Simulation summary

Calculations on YNi2TaO6 [R3] with DFT (r2SCAN) yield an atomic volume of 11.4 Å³/atom.
Calculations on PbFBr [Cmcm, no. 63] with hybrid DFT (HSE06) yield a computed bandgap of 3.78 eV.
With MACE-MPA-0 (machine-learned potential), we obtain for Al2Ga2N2PAs [Pm] (remark: doubtful: it relaxed to a cell whose proportions differ from the given one's by over 8%) an atomic volume of 15.8 Å³/atom.
Calculations on SrPb2Hf3O9 [Cmmm, no. 65] with hybrid DFT (HSE06) yield an a-axis length of 5.811 Å, a cell parameter along the b axis of 17.46 Å, a c-axis length of 4.108 Å, a ρ_calc of 9.416 g/cm^3 and a mean NN distance of 2.205 Å.
Calculations on CaFeAgSi2 [I-4m2] with PET-OMat-S (machine-learned potential) (remark: not the ground state; without LO-TO splitting) yield an ω_max(Γ) of 360 cm⁻¹.
Calculations on Sr2CuGa [R3m] with DFT (PBEsol) yield a heat of formation of -0.24 eV per atom.
Calculations on Sr2Zn3Ga4Pb [P-4m2] (+1.6% uniaxial strain along [110]) with DFT (r2SCAN) yield a density of states N(E) averaged over approximately EF ± 0.2 eV of 0.325 states/eV per atom, a strain energy of 1.066 meV per atom and a uniaxial stress (tension positive) of 1.200 GPa.
Calculations on C14H10B2Cl4O4 [P-1] with HSE06+D3(BJ) yield an electron band mass of 3.53 mₑ.